Calculated properties

| crystal | space group | case | functional | remark | result |
|---|---|---|---|---|---|
| tetragonal Y4GaSe3 | I4/mmm | spin-orbit: if heavy | r²SCAN | - | e-ph-limited resistivity at room temperature, minimised over current direction 25.30 μΩ·cm; ρ_max/ρ_min over crystal directions 1.21; r2SCAN Ziman electron-phonon resistivity at 77 K, SOC-corrected where applicable 4.14 μΩ·cm; temperature coefficient of the phonon-limited resistivity at room temperature (r2SCAN, with any spin-orbit correction) 0.360 % per K; electron transport relaxation time τ_tr at room temperature (Drude model, r2SCAN, incl. any SOC correction) 17.1 fs; plasma frequency (r2SCAN, with any SOC correction) 3.26 eV |
| monoclinic CsBiO2 | C2/c | - | r2SCAN+rVV10 | - | incompressibility 27 GPa |
| rhombohedral K2BaBi2 | R-3m | - | HSE06+D3 | - | heat of formation -0.7 eV per atom |
| rhombohedral Ni9In7Se4 | R-3m | - | r2SCAN+rVV10 | the magnetic order is undecided | largest site-resolved magnetic moment 0.13 μB; saturation magnetization 0.03 T; absolute DOS spin polarization at E_F 13 %; magnetic energy difference ΔE = E_other − E_FM (lowest-energy other order) 1 meV per magnetic atom |
| CsGaS2-mC16 | C2/c | - | r2SCAN+rVV10 | - | heat of formation -1.3 eV per atom |
| KSrBiTeO6 | P-1 | temperature: 300, bands: hse06, carriers: holes, doping: 19 | strained cells' levels (r2SCAN, without spin-orbit coupling) | - | hole deformation potential Ξ_h 3.3 eV |
| Cs2CdSiSe4 | C2/c | - | HSE | - | computed energy band gap 2.6 eV |
| orthorhombic MgNiB8O14 | Amm2 | temperature: 300 | Boltzmann equation in r2SCAN+U | without scattering by spins | r2SCAN+U direction-averaged lattice thermal conductivity κ_L at room temperature 30.2 W/mK; smallest principal value of the lattice thermal conductivity tensor at room temperature from the Boltzmann transport equation with r²SCAN+U 28.09 W/mK; ratio of κ_ph along the most conductive direction to that along the least conductive (300 K, Boltzmann equation, r²SCAN+U) 1.18 |
| Li3Mg2Cu3Ge3 | Imm2 | - | r2SCAN+rVV10 | - | net spin moment 0.0 μB per atom |
| HfSnO4 | Cmmm | temperature: 300, grain: 20 | Boltzmann equation in PET-MAD, on a structure that the potential relaxed and DFT didn't | - | mean LTC in 20 nm grains at room temperature from Boltzmann transport calculations using a machine-learned force field 9.62 W/mK |
| hexagonal MgBeSi2C3 | P6_3/mmc | - | r2SCANh | - | net spin moment 0.0 μB per atom |
| orthorhombic CsAgCuNbTe4 | Ama2 | - | r²SCAN | - | computed energy band gap 1.2 eV |
| Cs3AsTe3 | R3m | - | r2SCAN+rVV10 | - | heat of formation -0.9 eV per atom |
| monoclinic CsV3O8 | P2_1/m | temperature: 300 | Boltzmann equation in r2SCAN+U | - | Tr(κ_ph)/3 at room temperature from the phonon Boltzmann equation at the r2SCAN+U level 1.62 W/mK; smallest principal value of the lattice thermal conductivity tensor at room temperature from the Boltzmann transport equation with r²SCAN+U 0.83 W/mK; ratio of κ_ph along the most conductive direction to that along the least conductive (300 K, Boltzmann equation, r²SCAN+U) 2.53; mean phonon Γ/ω (r2SCAN+U, 300 K) 2.5 %; r2SCAN+U coherence fraction κ_C/(κ_P + κ_C) at room temperature 18 % |
| Na5Te | Pmmn | - | r²SCAN | - | heat of formation -0.4 eV per atom |
| rhombohedral NbS2 | R-3m | - | r2SCAN, from the Fermi surface | - | average Drude plasma frequency 4.42 eV |
| MgSi10C10 | R3m | - | GGA-PBEsol | - | net spin moment 0.0 μB per atom |
| tetragonal SrMnTh2N5 | I4/mcm | - | r²SCAN | - | crystallographic density D_x 8.54 g cm⁻³; decomposition energy (negative if stable) 41 meV per atom; E_coh 5.87 eV per atom |
| (112)-oriented monoclinic Cs3Ag2 surface | C2/m | - | GGA-PBEsol | - | workfunction 2.4 eV |
| V5MoSi2 | P-4m2 | - | r²SCAN | the magnetic order is undecided | largest site-resolved magnetic moment 0.13 μB; saturation magnetization 0.07 T; absolute DOS spin polarization at E_F 32 %; magnetic energy difference ΔE = E_other − E_FM (lowest-energy other order) 1.2 meV per magnetic atom |
| rhombohedral Ag3Zn5Al3 | R3m | - | r²SCAN | - | rms electron velocity at the Fermi level 8.76 10⁵ m/s; plasma frequency along the a axis 5.89 eV; plasma frequency along the b axis 5.89 eV; ħω_p,c 5.52 eV |
| trigonal PS2 | P-3m1 | spin-orbit: if heavy | r²SCAN | - | r2SCAN logarithmically averaged phonon energy ħω_log, with the spin-orbit coupling correction if any 19.0 meV; London magnetic penetration depth of the defect-free crystal (r2SCAN plus any SOC correction) 60 nm; clean-limit coherence length (r2SCAN, with any SOC correction) 37 nm; relative width of the superconducting gap distribution on the Fermi surface in r2SCAN, with any spin-orbit coupling correction 83 %; electron–phonon coupling constant times mean square phonon energy (r2SCAN, including any spin–orbit correction) 483 meV² |
| NbMoO4 | P2/c | - | r2SCAN+U with independent particles and r2SCAN+U's gap, at long wavelengths | - | Δn(ω→0) in the IPA 0.080; n(0) (IPA) 2.48 |
| X2-Sc2SiO5 | - | - | HSE | - | largest principal value of the lattice thermal conductivity tensor at room temperature (HSE06, phonon BTE) 3.49 W/mK |